Relaxed structures from a DFT study of In on Al's site at the perfect basal screw dislocation in AlN (P63mc)

They can include metastable forms and reference structures, such as a clean host or a free molecule. Learned potentials proposed many of the starting structures, and made any amorphous part.

The defect in the dipole's cell (Al287InN288, charge -1, net moment 1 μB), relaxed in r2SCAN:
576
Lattice="16.2484 -14.9327 1.5532 16.1962 14.9327 -1.5536 0 0 12.4276" pbc="T T T"
N 22.724 7.175 -0.624
Al 10.129 7.763 -0.613
Al 22.73 5.264 -0.521
Al 20.931 7.767 -0.455
Al 11.935 10.232 -0.472
Al 11.942 5.284 -0.385
N 11.927 7.179 -0.445
N 17.323 7.185 -0.352
Al 15.529 7.77 -0.357
N 15.53 9.664 -0.371
N 20.933 9.669 -0.446
Al 17.324 10.255 -0.356
N 15.536 4.692 -0.268
N 20.924 4.711 -0.335
Al 17.329 5.289 -0.268
N 17.323 12.151 -0.295
Al 15.528 12.74 -0.284
N 11.926 2.191 -0.152
Al 20.892 2.808 -0.159
N 17.307 2.203 -0.076
Al 15.525 2.795 -0.108
N 15.553 -0.291 0.137
Al 17.339 0.305 0.121
N 20.929 -0.301 0.211
Al 11.957 0.289 0.17
N 3.777 2.199 0.173
Al 29.064 2.797 0.153
N 17.351 -2.78 0.302
Al 15.56 -2.188 0.276
Al 22.698 0.338 0.291
N 11.963 -2.794 0.366
Al 20.953 -2.194 0.392
N 10.198 -0.309 0.36
Al 10.175 -2.196 0.511
Al 7.443 2.784 0.511
N 10.165 -5.269 0.636
Al 22.758 -4.674 0.617
N 22.742 -2.781 0.59
N 7.441 4.68 0.574
Al 25.431 5.324 0.656
N 25.272 1.956 0.802
N 26.381 -5.275 0.901
Al 6.531 -4.67 0.946
Al 9.225 5.27 0.947
N 9.214 7.167 0.927
Al 23.632 7.776 0.906
N 6.519 -2.77 0.968
Al 26.402 -2.234 0.997
N 23.659 4.697 1.036
N 26.452 -0.385 1.083
N 20.021 7.19 1.119
Al 12.835 7.765 1.118
N 12.839 9.653 1.094
Al 20.024 10.253 1.124
N 28.194 -2.821 1.164
Al 4.728 -2.2 1.174
N 9.177 2.185 1.24
Al 23.613 2.778 1.214
N 12.847 4.688 1.197
Al 20.027 5.293 1.221
N 14.63 7.178 1.198
Al 18.227 7.772 1.193
N 18.227 9.668 1.19
Al 14.629 10.251 1.182
Al 6.481 0.32 1.302
Al 28.171 0.282 1.339
N 18.231 4.7 1.294
Al 14.639 5.283 1.269
N 14.632 12.145 1.254
Al 18.224 12.739 1.266
N 4.718 -0.302 1.368
N 31.783 -0.296 1.405
Al 1.12 0.301 1.443
N 19.998 2.207 1.446
Al 12.838 2.794 1.388
N 14.624 2.199 1.462
Al 18.22 2.8 1.452
N 14.661 -12.734 1.653
Al 18.245 -12.135 1.683
N 12.871 -0.299 1.739
N 18.244 -0.291 1.698
Al 14.651 0.299 1.672
Al 20.033 0.313 1.723
N 28.143 2.202 1.694
N 18.263 -10.236 1.83
Al 14.671 -9.646 1.842
N 14.662 -2.78 1.845
Al 18.256 -2.188 1.847
Al 4.684 2.804 1.769
N 12.882 -10.236 1.907
Al 20.052 -9.642 1.92
N 14.666 -7.748 1.914
Al 18.26 -7.159 1.928
N 18.261 -5.265 1.924
Al 14.665 -4.674 1.921
N 20.044 -2.783 1.945
Al 12.867 -2.196 1.891
Al 9.221 0.271 1.906
N 6.437 2.173 1.931
N 20.053 -7.75 2.013
Al 12.872 -7.149 1.988
N 12.873 -5.259 2.006
Al 20.057 -4.677 1.996
N 23.691 -0.295 1.955
Al 26.374 2.853 1.998
N 9.236 -2.778 2.11
N 26.391 4.734 2.141
Al 6.507 5.267 2.116
N 9.229 -7.715 2.202
Al 23.668 -7.174 2.227
N 23.672 -5.277 2.192
Al 9.247 -4.682 2.205
Al 23.678 -2.178 2.153
Al 25.465 -4.685 2.441
N 7.447 -5.253 2.479
N 25.453 -2.799 2.505
Al 7.453 -2.192 2.51
Al 25.435 0.423 2.523
N 10.156 4.68 2.549
N 22.722 7.182 2.489
Al 10.13 7.761 2.496
Al 22.732 5.277 2.605
Al 11.925 10.253 2.631
N 3.819 -2.783 2.728
Al 29.085 -2.195 2.742
N 7.499 -0.295 2.714
Al 11.942 5.282 2.722
N 11.926 7.175 2.663
Al 15.531 7.77 2.75
Al 20.931 7.769 2.655
N 15.532 9.664 2.737
N 20.933 9.67 2.663
Al 10.152 2.796 2.781
N 15.539 4.692 2.84
N 20.933 4.708 2.778
Al 17.334 5.287 2.839
N 17.325 7.183 2.755
Al 17.325 10.255 2.751
N 17.323 12.151 2.812
Al 15.528 12.742 2.823
N 29.105 -0.3 2.876
N 22.666 2.192 2.886
N 2.026 -0.295 2.973
Al 3.807 0.308 2.969
Al 30.876 0.298 2.974
N 11.925 2.191 2.954
N 17.32 2.204 3.028
Al 15.532 2.794 2.998
Al 20.915 2.806 2.967
N 17.352 -12.733 3.212
Al 15.566 -12.136 3.217
N 15.557 -0.29 3.243
Al 17.345 0.306 3.227
Al 29.088 2.807 3.247
N 20.942 -0.298 3.319
Al 11.957 0.289 3.277
N 3.779 2.199 3.28
N 15.575 -10.237 3.377
Al 17.363 -9.643 3.391
N 17.353 -2.778 3.407
Al 15.562 -2.187 3.382
Al 22.722 0.324 3.403
N 20.96 -10.232 3.473
Al 11.978 -9.627 3.489
N 11.963 -7.731 3.547
N 17.361 -7.748 3.473
Al 15.567 -7.157 3.466
N 15.567 -5.263 3.474
Al 17.361 -4.673 3.469
N 11.964 -2.79 3.473
Al 20.958 -2.191 3.497
N 10.197 -0.309 3.467
N 25.411 2.267 3.503
Al 20.963 -7.165 3.583
N 20.966 -5.269 3.565
Al 11.963 -4.681 3.567
Al 10.175 -2.196 3.618
Al 7.443 2.785 3.619
Al 10.16 -7.152 3.73
N 10.167 -5.254 3.747
Al 22.76 -4.67 3.721
N 22.746 -2.776 3.693
N 7.441 4.68 3.681
Al 25.446 5.288 3.748
N 22.754 -7.769 3.755
N 26.383 -5.28 4.01
N 9.214 7.167 4.034
Al 23.641 7.765 4.016
Al 6.532 -4.671 4.057
N 6.52 -2.77 4.077
Al 26.379 -2.154 4.077
N 26.407 -0.27 4.149
Al 9.225 5.27 4.054
N 23.669 4.705 4.153
N 20.021 7.188 4.227
Al 12.833 7.77 4.221
N 12.834 9.662 4.195
Al 20.024 10.253 4.232
N 28.171 -2.788 4.263
Al 4.728 -2.2 4.282
N 9.177 2.186 4.347
Al 23.715 2.787 4.322
N 12.846 4.688 4.304
Al 20.032 5.29 4.332
N 14.627 7.18 4.303
Al 18.227 7.771 4.3
N 18.227 9.668 4.298
Al 14.626 10.255 4.287
Al 6.481 0.321 4.41
Al 28.168 0.304 4.429
N 18.234 4.7 4.403
Al 14.637 5.284 4.374
N 14.626 12.149 4.358
Al 18.223 12.74 4.374
N 4.718 -0.302 4.476
N 31.783 -0.294 4.513
Al 12.838 2.794 4.493
Al 1.121 0.302 4.551
N 14.623 2.199 4.564
N 20.011 2.207 4.559
Al 18.229 2.799 4.561
N 14.673 -12.733 4.75
Al 18.248 -12.134 4.79
N 12.872 -0.298 4.846
N 18.248 -0.29 4.804
Al 14.652 0.299 4.777
Al 20.037 0.314 4.829
N 28.196 2.209 4.778
N 18.264 -10.235 4.937
Al 14.678 -9.641 4.947
Al 4.685 2.805 4.876
N 12.892 -10.227 5.008
Al 20.053 -9.641 5.026
N 14.669 -7.744 5.019
Al 18.261 -7.158 5.035
N 18.261 -5.265 5.03
Al 14.666 -4.675 5.027
N 14.662 -2.78 4.951
N 20.045 -2.784 5.049
Al 12.869 -2.194 4.999
Al 18.258 -2.187 4.952
Al 9.221 0.272 5.013
N 6.437 2.174 5.038
Al 26.432 2.849 4.955
N 20.053 -7.75 5.118
Al 12.874 -7.152 5.093
N 12.874 -5.261 5.111
Al 20.058 -4.677 5.101
N 23.702 -0.28 5.065
N 9.235 -2.774 5.218
N 26.415 4.733 5.236
Al 6.508 5.268 5.223
N 9.241 -7.74 5.297
Al 23.671 -7.172 5.332
N 23.677 -5.274 5.295
Al 9.247 -4.676 5.315
Al 23.674 -2.172 5.254
Al 25.468 -4.668 5.538
N 7.452 -5.259 5.587
N 25.458 -2.773 5.598
Al 7.453 -2.189 5.618
N 22.725 7.172 5.598
Al 10.128 7.768 5.601
Al 25.46 0.337 5.706
N 10.157 4.681 5.656
Al 22.742 5.257 5.72
Al 11.926 10.251 5.738
N 3.819 -2.783 5.835
Al 29.077 -2.189 5.843
N 7.499 -0.293 5.821
Al 11.941 5.286 5.828
N 11.925 7.181 5.768
Al 20.934 7.765 5.762
N 15.528 9.666 5.842
N 20.935 9.668 5.769
Al 10.152 2.797 5.888
N 15.535 4.693 5.944
N 20.937 4.705 5.89
Al 17.328 5.288 5.942
N 17.321 7.185 5.86
Al 15.528 7.772 5.855
Al 17.323 10.256 5.857
N 17.32 12.152 5.918
Al 15.524 12.742 5.929
N 29.091 -0.295 5.977
N 22.702 2.188 6.015
N 2.025 -0.294 6.081
Al 3.806 0.308 6.076
Al 30.87 0.298 6.08
N 11.925 2.191 6.06
N 17.309 2.202 6.125
Al 15.526 2.795 6.1
Al 20.942 2.8 6.083
N 17.354 -12.733 6.318
Al 15.569 -12.136 6.322
N 15.556 -0.292 6.348
Al 17.343 0.305 6.331
Al 29.095 2.802 6.348
N 20.936 -0.302 6.425
Al 11.957 0.29 6.383
N 3.779 2.199 6.388
N 25.453 2.204 6.368
N 15.577 -10.237 6.483
Al 17.365 -9.643 6.499
N 17.353 -2.779 6.512
Al 15.562 -2.188 6.489
Al 22.71 0.328 6.505
N 20.96 -10.23 6.58
Al 11.992 -9.623 6.597
N 17.361 -7.748 6.579
Al 15.568 -7.156 6.574
N 15.567 -5.263 6.581
Al 17.361 -4.673 6.575
N 11.964 -2.792 6.58
Al 20.955 -2.195 6.603
N 10.198 -0.307 6.574
N 11.971 -7.729 6.655
Al 20.962 -7.167 6.689
N 20.964 -5.273 6.67
Al 11.964 -4.685 6.673
Al 10.176 -2.193 6.726
Al 7.443 2.785 6.726
Al 10.164 -7.164 6.83
Al 22.758 -4.677 6.822
N 22.742 -2.788 6.789
N 7.441 4.681 6.788
Al 25.449 5.283 6.84
N 22.755 -7.766 6.861
N 10.168 -5.262 6.851
N 26.378 -5.268 7.115
N 9.214 7.17 7.14
Al 23.643 7.766 7.118
Al 6.533 -4.673 7.163
N 6.52 -2.771 7.184
Al 26.381 -2.187 7.191
Al 9.225 5.272 7.16
N 26.404 -0.311 7.28
N 23.687 4.671 7.26
N 20.014 7.189 7.329
Al 12.831 7.772 7.328
N 12.832 9.664 7.303
Al 20.022 10.252 7.337
N 28.174 -2.793 7.371
Al 4.729 -2.2 7.388
N 12.845 4.689 7.41
Al 20.017 5.292 7.43
N 14.626 7.181 7.409
Al 18.223 7.773 7.404
N 18.225 9.669 7.403
Al 14.626 10.254 7.395
Al 6.48 0.321 7.517
Al 28.165 0.288 7.542
N 9.177 2.186 7.454
Al 23.786 2.711 7.5
N 18.222 4.7 7.505
Al 14.636 5.285 7.48
N 14.626 12.147 7.467
Al 18.222 12.74 7.48
N 4.718 -0.302 7.582
N 31.777 -0.294 7.619
N 19.973 2.2 7.644
Al 12.836 2.795 7.599
Al 1.117 0.301 7.658
N 14.622 2.199 7.67
Al 18.206 2.8 7.656
N 14.679 -12.734 7.856
Al 18.248 -12.134 7.898
N 18.24 -0.294 7.91
Al 14.651 0.299 7.883
Al 20.028 0.311 7.934
N 28.188 2.191 7.872
Al 26.421 2.806 7.916
N 18.263 -10.235 8.045
N 12.872 -0.299 7.952
Al 4.684 2.804 7.984
N 12.896 -10.232 8.119
Al 14.68 -9.642 8.056
Al 20.053 -9.642 8.134
N 14.67 -7.745 8.127
Al 18.26 -7.16 8.142
N 18.26 -5.266 8.137
Al 14.666 -4.675 8.134
N 14.662 -2.781 8.058
Al 12.869 -2.195 8.105
Al 18.255 -2.19 8.059
Al 9.221 0.272 8.12
N 6.437 2.174 8.145
N 20.053 -7.75 8.226
Al 12.875 -7.154 8.202
N 12.874 -5.262 8.219
Al 20.056 -4.681 8.207
N 20.043 -2.79 8.154
N 23.657 -0.32 8.161
N 9.236 -2.775 8.324
N 26.408 4.69 8.33
Al 6.507 5.268 8.33
N 9.243 -7.745 8.398
Al 23.669 -7.17 8.44
N 23.673 -5.271 8.404
Al 9.249 -4.676 8.419
Al 23.655 -2.196 8.357
N 7.454 -5.259 8.692
Al 25.465 -4.67 8.651
N 25.45 -2.772 8.715
Al 7.453 -2.19 8.724
N 22.716 7.176 8.692
Al 10.128 7.765 8.708
Al 25.397 0.277 8.79
N 10.156 4.681 8.762
Al 22.72 5.265 8.786
Al 11.923 10.254 8.847
N 3.818 -2.783 8.941
N 7.499 -0.293 8.928
Al 11.941 5.284 8.935
N 11.925 7.178 8.874
Al 20.927 7.768 8.864
N 15.53 9.664 8.948
N 20.932 9.669 8.875
Al 29.077 -2.195 8.952
Al 10.152 2.797 8.995
N 20.913 4.71 8.987
Al 17.325 5.289 9.05
N 17.322 7.185 8.967
Al 15.528 7.771 8.962
Al 17.323 10.257 8.963
N 17.321 12.153 9.025
Al 15.525 12.743 9.036
N 29.087 -0.305 9.086
N 22.547 2.148 9.092
N 25.145 2.145 9.058
N 15.533 4.693 9.051
N 2.024 -0.294 9.187
Al 3.805 0.308 9.183
Al 30.864 0.299 9.187
N 11.925 2.191 9.168
N 17.305 2.203 9.235
Al 15.523 2.795 9.208
Al 20.851 2.808 9.173
N 17.353 -12.733 9.426
Al 15.567 -12.137 9.431
Al 17.34 0.304 9.438
N 15.553 -0.292 9.455
N 20.913 -0.319 9.537
Al 11.957 0.289 9.49
N 3.776 2.199 9.495
Al 29.074 2.8 9.455
N 15.575 -10.237 9.593
Al 17.363 -9.644 9.607
N 17.352 -2.781 9.62
Al 15.561 -2.188 9.596
Al 22.679 0.314 9.605
N 20.959 -10.231 9.688
Al 11.982 -9.635 9.704
N 17.361 -7.749 9.687
Al 15.568 -7.158 9.682
N 15.566 -5.264 9.688
Al 17.36 -4.675 9.683
N 11.964 -2.79 9.686
Al 20.944 -2.203 9.713
N 10.197 -0.308 9.681
N 11.965 -7.736 9.761
Al 20.961 -7.167 9.797
N 20.962 -5.272 9.779
Al 11.965 -4.682 9.779
Al 10.176 -2.195 9.833
Al 7.443 2.785 9.832
Al 10.163 -7.157 9.929
Al 22.756 -4.677 9.935
N 22.737 -2.784 9.907
N 7.441 4.681 9.894
Al 25.436 5.302 9.93
N 22.754 -7.766 9.968
N 10.169 -5.258 9.954
N 26.379 -5.273 10.221
N 9.214 7.168 10.247
Al 23.634 7.767 10.217
Al 6.532 -4.673 10.267
N 6.519 -2.771 10.289
Al 26.374 -2.164 10.308
N 23.653 4.697 10.327
Al 9.225 5.271 10.267
N 26.378 -0.259 10.405
Al 23.623 2.779 10.436
N 20.016 7.193 10.438
Al 12.834 7.767 10.433
N 12.836 9.657 10.405
Al 20.023 10.252 10.444
N 28.166 -2.783 10.482
Al 4.728 -2.201 10.495
N 12.845 4.689 10.518
Al 20.018 5.298 10.539
N 14.628 7.179 10.517
Al 18.223 7.774 10.512
N 18.225 9.669 10.51
Al 14.629 10.251 10.501
Al 6.48 0.321 10.623
N 9.177 2.186 10.561
N 18.222 4.702 10.614
Al 14.637 5.284 10.589
N 14.632 12.144 10.572
Al 18.223 12.739 10.586
N 4.718 -0.302 10.688
N 31.776 -0.292 10.725
Al 28.172 0.276 10.658
Al 12.837 2.794 10.708
Al 1.116 0.302 10.764
N 14.622 2.199 10.78
N 19.961 2.201 10.768
Al 18.197 2.802 10.773
N 14.667 -12.732 10.96
Al 18.244 -12.135 11.006
N 18.234 -0.295 11.02
Al 14.65 0.298 10.991
Al 20.019 0.309 11.042
N 28.244 2.153 10.992
N 12.871 -0.299 11.06
Al 4.684 2.804 11.09
N 12.881 -10.233 11.231
N 18.262 -10.236 11.153
Al 14.67 -9.646 11.164
Al 20.052 -9.642 11.242
N 14.667 -7.748 11.233
Al 18.259 -7.16 11.25
N 18.259 -5.267 11.245
Al 14.665 -4.675 11.241
N 14.662 -2.781 11.165
Al 12.868 -2.196 11.213
Al 18.252 -2.19 11.168
Al 9.221 0.272 11.227
In 26.193 2.726 11.202
N 20.052 -7.75 11.334
Al 12.873 -7.152 11.306
N 12.873 -5.261 11.323
Al 20.055 -4.681 11.318
N 20.04 -2.789 11.268
N 23.684 -0.297 11.289
N 6.437 2.174 11.252
N 9.236 -2.778 11.431
Al 6.507 5.267 11.437
N 9.233 -7.73 11.489
Al 23.668 -7.172 11.548
N 23.672 -5.274 11.513
Al 9.247 -4.683 11.527
Al 23.66 -2.189 11.472
N 26.37 4.865 11.484
N 7.449 -5.259 11.798
Al 25.465 -4.677 11.755
N 25.452 -2.78 11.82
Al 7.453 -2.191 11.83
N 10.157 4.681 11.87
N 3.818 -2.783 12.048
N 7.499 -0.294 12.034
Al 25.411 0.235 12.038
Al 29.083 -2.201 12.068
Al 10.152 2.796 12.102
N 29.099 -0.313 12.204
N 22.635 2.193 12.177
N 2.025 -0.294 12.292
Al 3.806 0.308 12.289
Al 30.868 0.297 12.297
N 17.345 -12.733 12.534
Al 15.554 -12.14 12.54
N 15.571 -10.24 12.7
Al 17.36 -9.645 12.714
N 20.959 -10.231 12.794
Al 11.977 -9.618 12.818
N 17.359 -7.75 12.794
Al 15.565 -7.159 12.789
N 15.565 -5.264 12.795
Al 17.359 -4.674 12.791
N 11.973 -7.722 12.867
Al 20.962 -7.166 12.904
N 20.964 -5.271 12.887
Al 11.961 -4.689 12.886
Al 10.158 -7.178 13.041
N 22.754 -7.769 13.075
